## bixbyite In2O3 in Ia-3, Ga on In's site next to interstitial O, charge +1, spin 1/2, on the In site with 6 O at a mean 2.19 Å, about C1 symmetry, nucleus: In with 6 O at 2.13 to 2.24 Å, 4.7 Å from the atom with the most spin
DD-PBE0 on HSE06 geometries results
remark: the isotropic part lacks core polarization
isotropic hyperfine coupling constant a_iso for ¹¹⁵In: -7.62 MHz
axial hyperfine parameter b for indium-115 (with A∥ = a + 2b): 1.12 MHz

## zinc-blende InP in F-43m, N on P's site next to O on P's site, charge 0, spin 1/2, about Cs symmetry, nucleus: In with 1 N at 2.23 Å and 3 P at 2.58 to 2.59 Å, 3.72 Å from the atom with the most spin
PBEsol on HSE06 geometries results
remark: the isotropic part lacks core polarization
isotropic hyperfine coupling constant a_iso for ¹¹⁵In: 184 MHz
axial hyperfine parameter b for indium-115 (with A∥ = a + 2b): 7.21 MHz